DFT results

| Compound | Case | Functional | Remark | Ti 2p3/2 binding energy (referenced to the vacuum level of the adsorbate-free surface, calibrated to one measured line) [eV] |
|---|---|---|---|---|
| bare TiO2 anatase (101) surface | surface Ti atom (bonded to 5 O, and to Cl of the adsorbate; 0.8 Å below the adsorbate-free surface's top heavy atom; one of 2 alike) beside intact adsorbed SiH2Cl2, at a coverage of 0.86/nm² | PBEsol ΔSCF on r2SCAN+rVV10 geometries | its lab check passed, but had no case like this; its calibration, in a metal, may not carry over; at best metastable, as a reacted form is lower; less sure for a transition metal in a compound | 462.88 |